Q: What does DFT (r2SCAN) give for the magnesium cadmium zinc oxide Mg14CdZnO16 in No. 123?
A: The bulk modulus B is 166 GPa.

Q: What does r²SCAN+U give for the magnesium iron vanadium oxide MgFeV2O8 in No. 2?
A: The bulk modulus B is 81 GPa.

Q: What does DFT (r2SCAN) give for the cerium tantalum nitride Ce6TaN8 in No. 225?
A: The bulk modulus B is 123 GPa.

Q: What does DFT (r2SCAN) give for CaS2Sb2Sc2Sr in No. 139?
A: The bulk modulus B is 60 GPa.

Task: estimate the DFT (r2SCAN) result for the La-Th-Al compound LaTh3Al8 in No. 191.
Answer: bulk modulus B 83 GPa

Task: estimate the DFT (r2SCAN) result for Ti6O in P-31c.
Answer: bulk modulus B 141 GPa

Q: What does r²SCAN+rVV10 give for RuGa2Sb6 in P-1?
A: The bulk modulus B is 74 GPa.

Q: What does DFT (r2SCAN) give for the platinum gallium arsenide Pt5GaAs in No. 123?
A: The bulk modulus B is 216 GPa.